Simulation summary

| Formula | Space group | System | Functional | Remark | Result | measured |
|---|---|---|---|---|---|---|
| MgTlO6I | P312 | neutral helium interstitial defect (He_i), vs. pure elements, 27 atoms/cell | DFT-PBEsol | - | ΔEf 0.75 eV | - |
| (1 1 0) TiPt2Cu surface | P4/mmm | film thickness 11.4 Å | DFT-PBEsol | - | average DOS within approximately ±0.2 eV of the Fermi level 0.376 states/eV per atom | - |
| IrGeP | Pmn21 | neutral antisite germanium on the iridium sublattice (GeIr), vs. pure elements, 24 atoms/cell | r²SCAN-L | doubtful: it includes the strain energy of another functional's geometry | ΔEf 3.73 eV | - |
| (1 1 0) FeCo5 surface | P4/mmm | film thickness 6.9 Å | DFT-PBEsol | - | surface energy γ 2.95 J m-2 | - |
| (0 0 1) CrNi2 surface | I4/mmm | film thickness 21.3 Å | HISS | doubtful: it includes the strain energy of another functional's geometry | surface energy γ 2.10 J m-2 | - |
| Ti3Rh2Pd | P4/mmm | - | MACE-MPA-0 (machine-learned potential) | - | VRH shear modulus G 43.42 GPa; E_VRH 120.0 GPa; elastic stiffness coefficient c11 232.0 GPa; elastic stiffness coefficient c12 117.1 GPa; elastic stiffness coefficient c13 150.5 GPa; elastic stiffness coefficient c33 237.9 GPa | - |
| Rb2SeCl6 | Fm-3m | - | DFT (r2SCAN) | - | calculated largest spacing between adjacent energy levels near the Fermi level 2.667 eV; calculated ε(lowest unoccupied) − ε(highest occupied) 2.667 eV | - |
| (1 0 0) Mg6AuZn surface | I4/mmm | film thickness 11.4 Å | hybrid DFT (HSE06) | - | work function Φ 3.92 eV | - |
| (1 0 0) Zr2InAl surface | I-4m2 | film thickness 10.4 Å | HSE12s | - | average DOS within approximately ±0.2 eV of the Fermi level 0.655 states/eV per atom | - |
| ZnCu | Fd-3m | - | SevenNet-0 (machine-learned potential) | - | vL (polycrystal) 3.951 km s⁻¹; isotropic aggregate VS 1.403 km s⁻¹; θD^el 201.2 K | ZnCu (β' (CsCl type), Pm-3m): Debye temperature 249 K (from Mössbauer recoilless fraction, about 49 at.% Zn, 67Zn Mössbauer recoilless fraction) |
| Hf3Pt2Se10 | C2/m | - | rVV10 | - | volume 24.9 Å3/atom | - |
| BaZnO2 | Cmcm | neutral Zn vacancy, 32-atom cell, from the pure elements | DFT (r2SCAN) | - | ΔEf 4.87 eV | - |